Calculated properties

| Crystal | Symmetry | System | Theory | Remark | Result |
|---|---|---|---|---|---|
| scheelite lutetium niobate | - | F(O) | r2SCAN with HSE06 band edges | further charges may be stable | (+1/0) level's depth below the conduction band minimum 1.09 eV |
| Ag2Cl6HgK2 | C2/m | - | r2SCAN+rVV10 | - | Hg-site V_zz -33.9 ×10²¹ V/m²; Hg quadrupolar asymmetry parameter η_Q 0.03; size of the Hg NMR quadrupolar coupling C_Q 317 MHz; highest NQR transition frequency for Hg 158 MHz |
| FePPdSr | P4/nmm | - | r2SCAN | - | Néel temperature T_N 217 K; velocity of the slowest spin waves 9.9 km s⁻¹ |
| AuFeI5K | C2/c | 197Au Mössbauer spectrum | r2SCAN+rVV10 | - | Au quadrupole splitting -3.59 mm/s; Au-site V_zz -33.6 ×10²¹ V/m²; Au quadrupolar asymmetry parameter η_Q 0.21 |
| β-K2CO3 | C2/c | interstitial K, in the growth that favours it most | r2SCAN with HSE06 band edges | further charges may be stable | formation energy for E_F in the middle of the band gap 0.76 eV |
| NSn2Sr6 | Fm-3m | - | r2SCAN | - | hull distance 0.0 meV atom⁻¹; E_coh per atom 3.22 eV/atom; formation enthalpy with spin-orbit coupling -0.763 eV/atom |
| BaBr8HgSn2 | P-1 | - | r2SCAN+rVV10 | - | Hg-site V_zz -38.6 ×10²¹ V/m²; Hg quadrupolar asymmetry parameter η_Q 0.33 |
| Pb(001) on TiC(110) (rock salt structure) | - | - | r2SCAN+rVV10 | - | W_sep 1.35 J m-2; W_ad (capped at 2γ_metal) 0.93 J m-2; angle of contact 0 degrees |
| Ni7Pt2Rh | P-1 | - | r2SCAN | - | Rh-site V_zz -1.50 ×10²¹ V/m²; Rh quadrupolar asymmetry parameter η_Q 0.72; Pt-site V_zz 1.02 ×10²¹ V/m²; Pt quadrupolar asymmetry parameter η_Q 0.56 |
| CFeMgSc2 | P4/mmm | - | r2SCAN + spin-orbit coupling | - | magnetocrystalline anisotropy K 0.26 MJ/m³; E_MAE 0.13 meV per magnetic atom |
| NdBi2O4Br | P4/mmm | Mn on Nd's site, in the growth that favours it most | r2SCAN with HSE06 band edges | further charges may be stable | energy of formation for net charge +3 with the electron chemical potential at the VBM -0.75 eV; energy of formation for net charge +2 with the electron chemical potential at the VBM -0.04 eV; energy of formation for net charge +1 with the electron chemical potential at the VBM 0.64 eV; energy of formation for net charge 0 with the electron chemical potential at the VBM 1.23 eV |
| tin monoxide | Pmn2_1 | Gd(Sn), in the growth that favours it most | r2SCAN+rVV10 with HSE06 band edges | further charges may be stable | formation energy for E_F in the middle of the band gap 2.05 eV |
| In4Sb2S9 | P-3c1 | - | HSE06 + spin-orbit coupling | - | intrinsic Seebeck coefficient at 900 K -293 μV K⁻¹ |
| CsPuSeF2 | Cmcm | - | r2SCAN+rVV10 | - | per-atom electron population of the occupied Se(4p) states 4.5; barycentre of the filled part of the Se 4p band referenced to the Fermi energy -3.08 eV; per-atom electron population of the occupied F(2p) states 5.6; barycentre of the filled part of the F 2p band referenced to the Fermi energy -5.60 eV |
| ZrP2O7 | Pnnm | Mn on Zr's site, in the growth that favours it most | r2SCAN with HSE06 band edges | further charges may be stable; The perfect crystal gains by a distortion that a defect or a carrier set off in another calculation, so it is probably unstable at 0 K, and these numbers are for the undistorted form | formation energy for E_F in the middle of the band gap 0.76 eV |
| AlAuGaSc | Pmmm | 197Au Mössbauer spectrum | r2SCAN | - | Au quadrupole splitting -0.63 mm/s; Au-site V_zz -5.83 ×10²¹ V/m²; Au quadrupolar asymmetry parameter η_Q 0.39 |